Calculated properties

TlHSe (Pm) | rev-vdW-DF2 | mean bond length between the Tl site and its 14 nearest neighbours 3.474 Å